Compound & Symmetry & Case & Functional & Remark & Result \\
\hline
BaPt4Al4 & I4/m & - & PET-MAD-S 1.6 (machine-learned potential) & without LO-TO splitting & highest-frequency Γ mode without LO–TO splitting 379 1/cm \\
AgRuSrP & P4/nmm & (100) surface, 4.0 Å slab & PBEsol & - & surface energy γ 1.25 J/m² \\
Mo$_{3}$V$_{3}$Sb$_{2}$ & R32 & (10$\bar{1}$0) surface, 10.1 Å slab & r2SCAN & - & surface energy γ 2.13 J/m² \\
TaSc$_{2}$LiO$_{6}$ & R3 & neutral scandium vacancy defect (v$_{Sc}$) (site 2 of 2), supercell size: 70 atoms, reference: pure elements & HSE06 & - & formation energy 14.51 eV \\
Co$_{3}$MnB$_{2}$ & Fmm2 & (110) surface, 3.6 Å slab & HSE06 & - & net magnetization 1.58 Bohr magnetons per atom \\
MgPd2Zn & I4/mmm & neutral Pd-on-Zn antisite, 32-atom cell, from the pure elements & r2SCAN+SOC & doubtful: it includes the strain energy of another functional's geometry & formation energy 0.53 eV \\
BiCuCaBaO$_{5}$ & P4mm & substitutional chlorine impurity at the oxygen site (Cl$_{O}$) (4-fold site), 1 of 20 replaced & r2SCAN & doubtful & net spin magnetic moment per cell 1.298 μB \\
Cs3Rb2AuBiSb & R3m & - & r2SCAN & - & Voigt–Reuss–Hill shear modulus 6.63 GPa; VRH-averaged elastic modulus E 17.32 GPa; mixing energy relative to Cs$_{3}$Rb$_{2}$AuBi$_{2}$ and Cs$_{3}$Rb$_{2}$AuSb$_{2}$ in the R$\bar{3}$m structure 0.379 meV/atom; Poisson's ratio ν$_{H}$ in the Hill approximation 0.306; polycrystalline longitudinal elastic wave velocity v$_{l}$ 2.151 km s⁻¹; polycrystalline shear wave velocity 1.138 km s⁻¹ \\
Au$_{2}$Pd$_{5}$V & I4/mmm & - & HSE06 & doubtful: it includes the strain energy of another functional's geometry & formation energy per atom -0.23 eV atom⁻¹ \\
Ga$_{5}$FeRu$_{4}$ & P4/mmm & (110) surface, 8.4 Å slab & r2SCAN & doubtful: it includes the strain energy of another functional's geometry & surface energy γ 1.58 J/m² \\
PdTeI$_{2}$ & P2$_{1}$/m & 2D sheet, number of layers: 1 & HSE06+D3(BJ) & - & computed min. direct gap 0.931 eV \\
PtSn$_{2}$S$_{6}$ & C2/m & 2D sheet, 2-layer stack & rVV10 & - & cleaving energy 0.40 J/m² \\